First-principles data

compound; system; theory; remark; result
bare MgO(100); "C atom (bonded to H, 2 C and Co; one of 5 alike) of intact adsorbed CoCp(CO)2, coverage 0.71 per nm²"; HSE06 ΔSCF on r2SCAN+rVV10 geometries; "not checked against measurements; less sure, as electrons probably drifted into a level that the hole pulls down"; core-level C 1s binding-energy shift (relative to C bonded to H, 2 C and Co in gaseous CoCp(CO)2) -0.36 eV
clean anatase TiO2(101) surface; Al atom (bonded to 3 Cl, and to O of the surface) of intact adsorbed AlCl3, adsorption density 0.86 nm⁻²; PBEsol ΔSCF on r2SCAN+rVV10 geometries; "its lab check passed, but had no case like this; its calibration, in a metal, may not carry over"; core-level Al 2p3/2 binding energy (from the vacuum level of the adsorbate-free surface, calibrated to one measured line) 79.91 eV